First-principles data

| Formula | Symmetry | System | Theory | Remark | Result |
|---|---|---|---|---|---|
| the aqueous reaction Br2 + In(OH)2(SbH2)(H2O) → SbH2Br + InBr(OH)2(H2O) | - | undissociated molecules at 1 mol/L in pure water, no explicit solvent | LC-ωPBE-D3(BJ)/SMD//B3LYP-D4 | checked against only a few measurements | reaction Gibbs energy Δ_rG at 25 °C -242.6 kJ mol⁻¹ |
| wurtzite ZnO with Li on 25% of the cation sites and Sc on 25% of the cation sites | - | stress-free, one quasi-random Zn24Li12Sc12O48 cell | r2SCAN+rVV10 | not checked against measurements | ε_11^S (static, ⊥ c) 8.83; ε_33^S (static) 18.64 |
| bare Co(0001) | - | Ga atom (in C4H10Ga; bonded to 2 C, and to 3 Co of the surface) of reacted GaEt3 (split into C4H10Ga (on Co) and C2H5 (on Co)), coverage 1.19 per nm² | r2SCAN ΔSCF on r2SCAN+rVV10 geometries | its lab check passed, but had no case like this; its calibration, in a metal, may not carry over; other products may be lower | Ga 2p3/2 BE (vs. E_F, one-point calibration to experiment) 1116.02 eV |
| HfZrO4 | Pc | F on O's site next to interstitial H, polar orthorhombic phase, Hf and Zr in alternate (001) planes, charge -1, spin 1/2, on the O site with 1 Hf and 2 Zr at a mean 2.11 Å, about C1 symmetry, nucleus: Zr with 6 O at 2.12 to 2.48 Å, 1 F at 2.15 Å and 1 H at 2.16 Å, with the most spin | HSE06 | not checked against measurements; this charge is never the stable one | quadrupolar coupling constant of ⁹¹Zr 33.1 MHz; asymmetry parameter of the electric-field-gradient (EFG) tensor 0.65 |
| alpha-quartz silicon dioxide | #154 | As_Si–Hᵢ complex, charge -1, spin 1/2, about C1 symmetry, nucleus: O with 1 Si at 1.58 Å and 1 As at 1.98 Å, 1.98 Å from the atom with the most spin | HSE06 | this charge is never the stable one | ¹⁷O A_iso -56.6 MHz; ¹⁷O anisotropic HFCC A_aniso (A∥ = A_iso + 2A_aniso) -7.88 MHz; nuclear quadrupole coupling constant of ¹⁷O 3.65 MHz; asymmetry parameter of the electric-field-gradient (EFG) tensor 0.73; local spin population from Voronoi analysis 0.055 electrons; l = 0 projected spin population in the atom's PAW sphere 0.006 electrons |
| Ni₂Al₃ | #164 | random vacancies on the Ni sublattice, mean over directions with stationary atoms, defect-to-lattice-site ratio 3.0:100, or 8% of the nickel positions | r2SCAN + Kubo-Greenwood on PBEsol geometries | not checked against measurements | residual resistivity ρ_0 21.2 micro-ohm cm; concentration-normalised residual resistivity of the defects 7.1 μΩ cm per % of sites |
| nickel disilicide (NiSi₂) | - | A-type step on the (111) surface, fluorite structure, unreconstructed, terrace ending in a whole Si-Ni-Si layer, one layer high, from the vicinal (335) surface with terraces 12.1 Å wide, second lowest-energy edge termination in PBEsol at midway chemical potentials, whose least coordinated atom is Si with 5 neighbours, with 1 more Si atom per period than the crystal and its terraces would have, mean over the Si atoms with 6 neighbours within 2.80 Å | PBEsol | - | outward relaxation perpendicular to the vicinal surface relative to the bulk-terminated position -0.09 angstrom; mean bond strain with respect to the bulk crystal -1.8 % |
| hafnium orthosilicate (HfSiO₄) | #141 | point defect Vac_Si, charge -1, spin 1/2, about C1 symmetry, nucleus: Hf with 8 O at 1.95 to 2.36 Å, 4.26 Å from the atom with the most spin | r2SCAN on HSE06 geometries | - | local spin population from Voronoi analysis 0.003 electrons |
| the reaction hfac* + NH3* → Hhfac* + NH2* on Cu(111) | - | Hhfac: hexafluoroacetylacetone (enol), hfac: hexafluoroacetylacetonate | RPBE//rev-vdW-DF2 | not checked against measurements | reaction energy for separately adsorbed reactants and products 0.33 eV |
| gas-phase reaction ScCp3 → ScCp2 + Cp | - | - | rev-vdW-DF2//PBE0-D3(BJ) | not checked against measurements | molar reaction enthalpy at 298 K 293.9 kJ mol⁻¹ |
| rutile germanium oxide | #136 | point defect Hf_Ge, charge 0, atom: Ge with 6 O at 1.86 to 1.92 Å, 2.9 Å from the defect | r2SCAN | - | ground-state partial charge on germanium from Bader analysis 2.60 e; change in Ge Bader charge relative to the perfect crystal 0.02 e |
| In vacancy with added H near the amorphous Al₂O₃/amorphous In₃GaZn₂O₈ interface | - | distance from interface 1 into the amorphous In₃GaZn₂O₈: 2.3 Å | TASK | one site in one model; one charge is only metastable; the glass itself may hold the carrier; the passivant doesn't stay bonded at the defect; the defect moves or rebonds away from this site; the same calculation in HSE06 missed its lab check | thermodynamic transition level ε(+2/+1) relative to the valence band maximum of amorphous In₃GaZn₂O₈ -0.64 eV |
| Ru(0001), with a quarter layer of O in hcp hollows (2×2) | - | tetrakis(ethylmethylamido)hafnium adsorbed, 1.01 nm² cell, gas at 10 Pa | transition-state theory on r2SCAN+rVV10 | not checked against measurements; crowded by its periodic images | log10 θ_eq of the intact molecule at 250 °C, neglecting reactions 0.0 |
| molybdenum (Mo) | #229 | point defect Rh_Mo | RPBE | the same calculation in PBEsol missed its lab check | relaxation volume ΔV_rel -1.4 Å3; slope of the defect formation energy versus biaxial strain in the (110) plane (tensile positive) 24 meV/%; formation energy change per unit tensile strain under [100] uniaxial stress 11 meV/% |
| a-HfO₂ (6.7 OH/nm²) | - | surface Hf atom (bonded to 6 O, and to As of the adsorbate; 3.3 Å below the adsorbate-free surface's top heavy atom) beside intact adsorbed AsH3, surface concentration Γ = 0.84 nm⁻² | PBEsol ΔSCF on r2SCAN+rVV10 geometries | its lab check passed, but had no case like this; one small patch, and a learned potential made the glass; its calibration, in a metal, may not carry over; less sure for a transition metal in a compound | BE(Hf 4f7/2) relative to E_vac of the surface prior to adsorption (single-line experimental calibration) 20.41 eV |
| amorphous InGaZnO₄ quenched at 270 K/ps | - | O atom (bonded to 2 In and 2 Zn; 2.97 Å from the defect) at an O vacancy holding two H (charge 0; as two H on metals; the missing O was bonded to 2 In and 1 Ga; nearest metals Ga at 1.8 Å, In at 2.3 Å, Zn at 2.8 Å, In at 2.9 Å and Zn at 3.5 Å) | HSE06 on r2SCAN geometries | such values missed their lab check; a learned potential made the glass; includes a lasting rearrangement of the glass | ¹⁷O quadrupolar coupling constant C_Q -2.02 MHz |